Ir$_8$Li$_3$ZnGe$_4$ (space group I4/mmm, #139); PET-OMAD-S (machine-learned potential); volume per atom 13.1 Å³ per atom
CoCs₅O₂Se (space group P4/mmm, no. 123); AM05+U+SOC; largest atomic spin magnetic moment 1.902 Bohr magnetons; largest orbital moment magnitude on any atom 0.016 Bohr magnetons
Hf3Sn (space group Pm-3n); PBEsol; softest optical mode frequency at q = 0 (negative if unstable) 71.00 cm-1
ZnSe (space group I4/m, #87); PBEsol; computed smallest direct gap 1.262 eV [measured: ZnSe (F-43m): band gap 2.7 eV (bulk)]
In$_4$AsPSb$_2$ (space group I-4, #82), +0.75% shear deformation between [001] and [110]; r²SCAN; energy relative to the unstrained structure 0.194 meV per atom; shear component of the stress tensor 0.267 GPa
rock-salt LuBi (space group Fm-3m), -1.5% uniaxial strain along [001]; PET-OMAD-S (machine-learned potential); volume per atom 29.6 Å³ per atom
GeF$_4$ (space group C2/c, #15), ε$_{biax}$ = +3% in the (010) plane; vdW-DF-cx; CBM effective mass 0.82 m0
TiMo3S6Te2 (space group P3m1), +0.8% biaxial strain in the (0001) plane; r2SCAN+D3(BJ); strain perpendicular to the (0001) plane -0.361 %